DFT results

Crystal, Symmetry, Method, Elastic Debye temperature [K]
LiInTe2, Fd-3m, DFT (PBEsol), 208.6
ordered Ga0.5Al0.5Sb, P3m1, DFT (PBE), 260.1
ordered AlP0.75As0.25, Pmm2, GFN1-xTB (tight binding), 437.8
In2NAs, P-4m2, r2SCAN meta-GGA, 275.0